Simulation summary

According to LDA + Landauer transport, Co on the Al site at the Σ3 (112)[1-10] symmetric tilt GB in L1_2 Al3Sc (0.61 at/nm² of solute) (remark: the same calculation in r2SCAN missed its lab check on pure metals' clean boundaries; what a magnetic solute adds depends strongly on the functional; the functionals differ on the solute's moment; may not be converged; its magnetic state is unsure) has a specific resistance of one spin channel alone (spin up) of 3.88 fΩ m² and a specific resistance of one spin channel alone (spin down) of 3.88 fΩ m².

According to r2SCAN + Landauer transport, Co at the Σ5 (001) twist grain boundary in fcc Cu (substituting for Cu, 1.56 solute atoms per nm²) (remark: this method missed its lab check on pure metals' clean boundaries; the functionals differ widely on the added resistance; what a magnetic solute adds depends strongly on the functional; may not be converged) has a specific resistance of one spin channel alone (spin up) of 0.316 fΩ m² and a specific resistance of one spin channel alone (spin down) of 0.354 fΩ m².

At the PBEsol + Landauer transport level, Co at the Σ = 9 (221)[1-10] symmetric tilt grain boundary in fcc Rh (Rh-site substitution, solute areal density 1.15 nm⁻²) (remark: the same calculation in r2SCAN missed its lab check on pure metals' clean boundaries; what a magnetic solute adds depends strongly on the functional; may not be converged) shows a specific resistance of one spin channel alone (spin up) of 0.807 fΩ m² and a specific resistance of one spin channel alone (spin down) of 0.828 fΩ m².

At the LDA + Landauer transport level, the Σ7(321)[-111] symmetric tilt GB of CsCl-type NiAl with Mn replacing Al (3.26 at/nm² of solute) (remark: the same calculation in r2SCAN missed its lab check on pure metals' clean boundaries; the functionals differ widely on the added resistance; what a magnetic solute adds depends strongly on the functional; may not be converged) shows a specific resistance of one spin channel alone (spin up) of 1.23 fΩ m² and a specific resistance of one spin channel alone (spin down) of 1.96 fΩ m².

At the LDA + Landauer transport level, the Mn impurity in a Σ13 [-111](431) symmetric tilt boundary of BCC Mo (Mo-site substitution, solute areal density 3.95 nm⁻²) (remark: the same calculation in r2SCAN missed its lab check on pure metals' clean boundaries; what a magnetic solute adds depends strongly on the functional; the functionals differ on the solute's moment; may not be converged) shows a specific resistance of one spin channel alone (spin up) of 1.67 fΩ m² and a specific resistance of one spin channel alone (spin down) of 1.56 fΩ m².

According to PBEsol + Landauer transport, Mn substituting for Co at the Σ3 (112)[1-10] symmetric tilt grain boundary of fluorite CoSi2 (2.89 at/nm² of solute) (remark: the same calculation in r2SCAN missed its lab check on pure metals' clean boundaries; the solute changed the boundary's structure; what a magnetic solute adds depends strongly on the functional; may not be converged) has a specific resistance of one spin channel alone (spin up) of 4.19 fΩ m² and a specific resistance of one spin channel alone (spin down) of 4.49 fΩ m².

At the LDA + Landauer transport level, the Σ7(321)[-111] symmetric tilt GB of CsCl-type RuAl with Co replacing Al (3.0 at/nm² of solute) (remark: the same calculation in r2SCAN missed its lab check on pure metals' clean boundaries; what a magnetic solute adds depends strongly on the functional; may not be converged) shows a specific resistance of one spin channel alone (spin up) of 2.11 fΩ m² and a specific resistance of one spin channel alone (spin down) of 2.16 fΩ m².

At the r2SCAN + Landauer transport level, Mn at a (20-21)[1-210] STGB in hcp Ru (Ru-site substitution, solute areal density 4.18 nm⁻²) (remark: this method missed its lab check on pure metals' clean boundaries; what a magnetic solute adds depends strongly on the functional; may not be converged) shows a specific resistance of one spin channel alone (spin up) of 1.37 fΩ m² and a specific resistance of one spin channel alone (spin down) of 1.30 fΩ m².

According to r2SCAN + Landauer transport, Mn at the Σ5 (310)[001] symmetric tilt grain boundary in fcc Ir (Ir-site substitution, solute areal density 4.28 nm⁻²) (remark: this method missed its lab check on pure metals' clean boundaries; the solute changed the boundary's structure; what a magnetic solute adds depends strongly on the functional; may not be converged) has a specific resistance of one spin channel alone (spin up) of 1.65 fΩ m² and a specific resistance of one spin channel alone (spin down) of 1.46 fΩ m².